DFT results

freestanding anatase (I41/amd) TiO2 (110) slab with 4 cation layers, bare
functional: r²SCAN+rVV10
remark: not checked against measurements; the k-mesh can miss a band edge
ionisation energy (mean of both faces): 7.51 eV
electron affinity (mean of both faces): 4.23 eV
theoretical band gap (counting any surface states): 3.28 eV

pristine Ru(0001), C atom (bonded to H and 2 C; one of 2 alike) of intact adsorbed MgCp2, coverage 0.99 per nm²
functional: r²SCAN ΔSCF on r²SCAN+rVV10 geometries
remark: its lab check passed, but had no case like this; partly dissociated, with a bond stretched by over 18%
core-level C 1s binding energy (from the Fermi level, calibrated to one measured line): 284.35 eV

gaseous SnMe(NMe2)2⁺, singlet, cation of: bis(dimethylamido)(methyl)tin
functional: ωB97X-D3(BJ)
zero-point energy: 5.508 eV

dissociation of adsorbed SiF2I2 into adsorbed SiF2I and an adsorbed I atom on Ni-terminated δ-Ni2Si(100) (axes b < a < c)
functional: harmonic transition-state theory on optB88-vdW//rev-vdW-DF2
remark: the same calculation in rev-vdW-DF2 missed its lab check on barriers; a bond is so stretched that an adsorbate may be little more than its pieces
log10 of the backward rate constant in s⁻¹ (300 °C, per site at unit coverages): -6.4

orthorhombic Pca2₁ ZrO2, stress-free, uniform polarization reversal with the polar and spacer layers swapping roles
functional: RPA@r²SCAN on r²SCAN+rVV10 geometries
remark: not checked against measurements; the band's highest image may be no saddle; another path to the same state is lower
switching barrier: 101.7 meV per formula unit

reaction AlH(CH3)2(g) + Si2H6(g) → AlH(SiH3)(CH3)(g) + SiH3CH3(g)
functional: PW6B95-D3(BJ)//ωB97X-D3(BJ)
remark: not checked against measurements
reaction enthalpy at 298 K: 1.4 kJ/mol

hexagonal tantalum disilicide
functional: r²SCAN + Boltzmann transport
remark: this method missed its lab check
phonon-limited resistivity at 295 K (along a): 37.4 μΩ cm
phonon-limited resistivity at 295 K (along c): 20.5 μΩ cm
phonon-limited resistivity at 295 K (averaged over directions): 29.4 μΩ cm

gas-phase reaction Hf(N(CH3)2)4 + SiH3NHSiH3 → Hf(N(SiH3)2)(N(CH3)2)3 + HN(CH3)2, second reactant: a molecular model of an imide bridge; surface modeled: silicon nitride
functional: r²SCAN-D4//ωB97X-D3(BJ)
remark: not checked against measurements
activation enthalpy at 298 K (from separated reactants, singlet path): -17.6 kJ/mol

W(NtBu)2(NMe2)2 adsorbed on β-Si3N4(0001) with 6.0 F and 6.0 NH per nm², coverage 0.67 per nm², intact
functional: r²SCAN+rVV10
remark: not checked against measurements
adsorption energy (negative if bound): -0.77 eV

low-density non-crystalline InGaZnO4 (mass density 5.24 g/cm³), Ga atom (neighbours O at 1.84, 1.85, 1.89 and 1.97 Å; nearest metal In at 3.06 Å; 1.76 Å from the defect) at an O vacancy (charge +1; the missing O was bonded to 2 Ga and 1 Zn; nearest metals Ga at 1.8 Å, Ga at 1.8 Å, Zn at 2.2 Å, Ga at 3.2 Å and In at 3.4 Å)
functional: HSE06 on r²SCAN geometries
remark: a learned potential made the glass; this form is never the stable one in HSE06
net s spin on the atom (in its PAW sphere): 0.017 electrons
net p spin on the atom (in its PAW sphere): 0.026 electrons
net d spin on the atom (in its PAW sphere): 0.012 electrons

aqueous reaction between Si(CH3)3(OSi(OH)3) and NH3 yielding Si(CH3)3(NH2) plus Si(OH)4, undissociated molecules at 1 mol/L in pure water, no explicit solvent
functional: ωB97M-V/C-PCM//B3LYP-D4
remark: checked against only a few measurements
Gibbs energy of reaction at 25 °C: 61.6 kJ/mol

a-SiC:H with 42 at.% H (modeled as Si40C44H60), one Kr atom, at one cell's bottleneck, centred 1.64 Å from the nearest atom of the undisturbed glass, closest contact Kr to H 2.08 Å
functional: PBE0-D3(BJ) on r²SCAN+rVV10 geometries
remark: not checked against measurements; the glass is a bond-switching model
barrier to permeation (highest point of the easiest path through the glass, relative to the free gas): 1.74 eV
barrier to diffusion (highest point of the easiest path through the glass, relative to the lowest site): 1.59 eV

wurtzite cadmium(II) selenide, Fe replacing Cd (FeCd)
functional: r²SCAN+rVV10
distance from the Fe atom to its nearest neighbour, Se (charge 0): 2.47 Å
displacement of the Fe atom from the lattice site (charge 0): 0.02 Å

Ge(001)-(2×1) with all other surface sites capped by H, reaction Cl* + H* → HCl(g) (recombinative desorption) with one atom from each of two neighbouring top atoms that aren't dimerised (GeH-Cl and SnH-H), 2.56 nm² cell
functional: rev-vdW-DF2//r²SCAN+rVV10
remark: r2SCAN+rVV10 missed its lab check on barriers; a lower path may exist
activation barrier: 1.37 eV
reverse barrier (from the adsorbed products): 1.27 eV

Al(CH3)I2(ads) → Al(CH3)I(ads) + I(ads) on the Cu(111) surface
functional: r²SCAN+rVV10//rev-vdW-DF2
remark: the same calculation in rev-vdW-DF2 missed its lab check
activation barrier from the adsorbed reactant: 0.02 eV
energy of the transition state relative to the gas-phase reactant: -2.73 eV

the gas-phase reaction CHBr3 → CBr3 + H
functional: a collision-limit estimate on CCSD(T)//PBE0-D3(BJ)
remark: not checked against measurements
log10 of an upper bound on the high-pressure rate constant in s⁻¹ (200 °C): -26.4
log10 of an upper bound on the high-pressure rate constant in s⁻¹ (300 °C): -18.8
log10 of an upper bound on the high-pressure rate constant in s⁻¹ (400 °C): -13.5

Ru_4 cluster on monolayer MoSe2, lowest form found, unreacted with the surface
functional: HSE06+D3(BJ)//r²SCAN+rVV10
remark: the same calculation in r2SCAN+rVV10 missed its lab check
binding energy per atom against isolated adatoms (positive if bound): 0.76 eV
binding energy per atom against free atoms (positive if bound): 3.14 eV

clean GaAs(111)B-2×2, reaction Ga(CH3)3(g) → Ga(CH3)2* + CH3* (dissociative adsorption) at two atoms of one trimer (bare As and bare As), 1.66 nm² cell
functional: rev-vdW-DF2//r²SCAN+rVV10
remark: not checked against measurements; other bonds change too
reaction energy (from the separated reactants to the product): 0.18 eV

the reaction CH3* → CH2* + H* on Si-terminated ZrSi2(021) (axes c < a < b)
functional: harmonic transition-state theory on r²SCAN+rVV10//rev-vdW-DF2
remark: the same calculation in rev-vdW-DF2 missed its lab check on barriers
log10 of the forward rate constant in s⁻¹ (200 °C): 2.0
log10 of the forward rate constant in s⁻¹ (300 °C): 3.8
log10 of the forward rate constant in s⁻¹ (400 °C): 5.2
log10 of the backward rate constant in s⁻¹ (300 °C, per site at unit coverages): 5.7

the gas-phase dissociative electron attachment e⁻ + WCl(OH) → WCl⁻ + OH
functional: CCSD(T)//ωB97X-D3(BJ)
remark: not checked against measurements; a ground state's spin is unsure
thermochemical threshold energy at 0 K: 3.43 eV

amorphous SiO2 surface with an OH density of 4.1 nm⁻², reaction O-H* + HfCl4 → O-HfCl3* + HCl at a full inhibitor layer of acetic acid (bound by AcOH + OH* → C2H3O2* + H2O; 3.4 per nm²), less one molecule per cell,, 1.45 nm² cell, gas at 10 Pa
functional: transition-state theory on rev-vdW-DF2//r²SCAN+rVV10
remark: not checked against measurements; one patch of a glass that a learned potential made; the slab has a lower form; with estimated vibrations
Arrhenius activation energy of the reaction from the adsorbed state (250 °C): 0.73 eV
log10 of the rate constant of the reaction from the adsorbed state in s⁻¹ (250 °C): 6.1
log10 of the reverse rate constant in s⁻¹ (250 °C): 10.5
log10 of the reaction probability per collision (250 °C): -2.0

diamond cubic elemental silicon, substitutional Zn dopant (ZnSi), charge 0, spin 1, about C3v symmetry, nucleus: Si with 4 Si at 2.36 to 2.37 Å, 5.94 Å from the atom with the most spin, mean of 6 alike
functional: HSE06
remark: the ground state is unsure; sensitive to the k-mesh; the isotropic part lacks core polarization
principal ²⁹Si hyperfine value (smallest in size): -3.29 MHz
principal ²⁹Si hyperfine value (middle in size): -3.45 MHz
principal ²⁹Si hyperfine value (largest in size): -10.7 MHz

single gas-phase pair of neutral Sc and In atoms, lowest electronic state found, head-on collision, by centre-of-mass energy
functional: scalar-relativistic Hartree-Fock
remark: not checked against measurements
distance of closest approach (at 1000 eV): 0.604 Å
distance of closest approach (at 3000 eV): 0.4136 Å

Ir_6 cluster on monolayer MoS2, unreacted with the surface
functional: HSE06+D3(BJ)//r²SCAN+rVV10
remark: the same calculation in r2SCAN+rVV10 missed its lab check; the program warned about an electronic state
energy of the heaped or upright form less the flat-lying form: -0.63 eV

SiH2SiH2* → 2 SiH2* on Ni/Si-terminated NiSi(111)
functional: rev-vdW-DF2
remark: not checked against measurements
reaction energy (each species adsorbed separately): -0.08 eV

a-In–Ga–Zn–O with cation ratio In:Ga:Zn = 4:2:3, O atom (bonded to 4 In; 2.66 Å from the defect) at interstitial H (charge -1; as H on metal; nearest metals Zn at 1.6 Å, In at 1.9 Å, In at 2.4 Å, In at 3.1 Å and In at 3.2 Å)
functional: r2SCAN
remark: such values missed their lab check; a learned potential made the glass; usually not the lowest form at this charge; includes a lasting rearrangement of the glass
quadrupole coupling C_Q of ¹⁷O: -3.70 MHz
field-gradient asymmetry η: 0.04

zincblende carborundum, N interstitial (N_i), 3C polytype, charge +2, spin 1/2, about C2v symmetry, nucleus: C with 1 N at 1.26 Å and 2 Si at 1.89 Å, 1.26 Å from the atom with the most spin
functional: PBEsol on HSE06 geometries
isotropic ¹³C hyperfine coupling a: -14.6 MHz
axial ¹³C hyperfine coupling b (A∥ = a + 2b): 19.2 MHz
net spin on the atom (in its Voronoi cell): 0.162 electrons

gas-phase reaction Al(CH3CH(CH3)O)(CH3)2 + SiH(OSiH3)3 → Al(Si(OSiH3)3)(CH3)2 + CH3CH(CH3)OH, second reactant: a molecular model of a hydride; surface modeled: silica
functional: ωB97X-D3(BJ)
remark: the new group bends back onto the metal, which a surface may not allow
reaction entropy at 298 K and 1 bar: -5.9 J/(mol K)
zero-point contribution to the reaction enthalpy: 4.1 kJ/mol

amorphous In-Ga-Zn oxide (In:Ga:Zn = 1:1:4), Zn atom (bonded to 5 O at 1.96 to 2.22 Å), defect-free, quenched sample 3
functional: r2SCAN
remark: such values missed their lab check; a learned potential made the glass
quadrupole coupling C_Q of ⁶⁷Zn: 16.6 MHz
field-gradient asymmetry η: 0.89

polar orthorhombic Pca2₁ HfO2 with Al on an Hf site paired with a vacant O site at the 180° domain wall on (100), with the tetragonal pattern kept and the polar layers in register, charge +1, defect at (0, 0, 0) and (0.25, -0.25, -0.25) of the non-polar parent's cell, 3-fold O site, one defect per 51 Å² of wall
functional: PBEsol on r²SCAN+rVV10 geometries
remark: not checked against measurements; uncorrected for its images' field, which can attract the wall
size of its energy difference between the two domains: 0.363 eV

BuSH adsorbed on Mo(110), with half a layer of O in threefold hollows (2×1), coverage 0.89 per nm², intact
functional: r²SCAN+rVV10
remark: at best metastable, as a reacted form is lower in r2SCAN+rVV10
deformation energy of the surface: 0.16 eV
deformation energy of the adsorbate: 0.05 eV
interaction energy of the deformed adsorbate and surface: -1.65 eV
nonlocal dispersion term of the adsorption energy: -0.58 eV

protolytic equilibrium [TiF2(OH)2(H2O)2] ⇌ [TiF2(OH)3(H2O)]⁻ + H⁺ in aqueous medium
functional: ωB97M-V/SMD//B3LYP-D4 with 12 explicit outer waters
remark: this method missed its lab check; the method's mean absolute error on like measurements is 1.6 log units
pKa at 25 °C: 7.4
standard Gibbs energy of reaction at 25 °C: 42.2 kJ/mol